Simulation summary

CCHCHCHC* dissociation into CHCHC* and CHC* on Ru(10-11) by rev-vdW-DF2 (remark: not checked against measurements) → energy of reaction with all species adsorbed separately 0.07 eV
cyclo[CH2CH2CH2CH2CH]_ads → cyclo[CH2CH2CH2CHCH]_ads + H_ads at the molybdenum (110) surface by r2SCAN+rVV10//rev-vdW-DF2 (remark: not checked against measurements) → energy of reaction with all species adsorbed separately -0.69 eV
methylated a-SiO2 (SiOCH model) with 2.8 Si-CH3 and 1.4 OH per nm², reaction O-[C5H10F3Si]* + Ru(EtCp)2 → O-Ru(EtCp)* + [C5H10F3Si]EtCp (Ru(EtCp)2 = bis(ethylcyclopentadienyl)ruthenium) at a full inhibitor layer of (dimethylamino)dimethyl(3,3,3-trifluoropropyl)silane (bound by SiMe2(C2H4CF3)(NMe2) + H* → SiC5H10F3* + C2H7N; 0.7 per nm²), 1.45 nm² cell by HSE06-D3(BJ)//r2SCAN+rVV10 (remark: not checked against measurements; one patch of a glass that a learned potential made; the slab may have a lower form) → E(adsorbed products) − E(separated reactants) 2.46 eV, reaction energy including product desorption, relative to the separated reactants 3.69 eV